First-principles data

Task: estimate the EAM (force field) result for Ni6Co4CuAl (Imm2).
Answer: transverse speed of sound in a polycrystal 2.766 km/s and elastic Debye temperature 409.6 K